Computed values

Formula & Symmetry & Case & Theory & Remark & Result \\
\hline
CdI2-type NiO$_2$ & - & +4.5% shear strain between [11-20] and [0001] & LDA+U & doubtful: it relaxed to a cell whose proportions differ from the given one's by over 8%; without LO-TO splitting & highest zone-center phonon frequency 696 cm⁻¹ \\
IrPdCuGa & F-43m & +2% biaxial strain in the (001) plane & r²SCAN & without LO-TO splitting & highest zone-center phonon frequency 207 cm⁻¹ \\
RbScS$_2$ & P6$_3$/mmc & - & r²SCAN & - & density 3.314 g/cm³; mean distance to the nearest neighbour 2.786 Å; lattice constant a 3.851 Å; lattice constant c 15.18 Å; mean distance from the Rb site to its 6 nearest neighbours 3.271 Å \\
Sn$_3$PbSe$_2$Te$_2$ & Fmm2 & - & HSE & - & energy of mixing from Pb2SeTe and Sn2SeTe in the Pmm2 structure 4.201 meV/atom \\
CsSnTeS$_2$ & P1 & - & optB88-vdW & - & volume 36.5 Å³ per atom \\
NaRa$_2$O$_6$Cl & Fm$\bar{3}$m & - & r²SCAN & - & formation energy -1.31 eV per atom \\
LuMo$_5$ & P4/mmm & +1% uniaxial strain along [100], other dimensions held & HSE & - & density of states within about 0.2 eV of the Fermi level 0.627 states/eV per atom; energy relative to the unstrained cell 1.956 meV/atom; uniaxial stress, positive in tension 3.732 GPa \\
Mo$_2$Si$_2$C & P6$_3$/mmc & - & PET-OMAD-S (machine-learned potential) & - & volume 13.4 Å³ per atom \\
Ca$_2$AgGa & Fm$\bar{3}$m & - & LDA & - & volume 22.7 Å³ per atom \\
LaYAuZn & F$\bar{4}$3m & - & LDA & - & formation energy -0.54 eV per atom \\
Hf$_4$ZnC$_2$P & P$\bar{6}$m2 & - & MACE-MPA-0 (machine-learned potential) & - & bulk modulus 126 GPa \\
NaScH$_4$ & Cmcm & - & GAM & - & mean electron effective mass 1.93 electron masses \\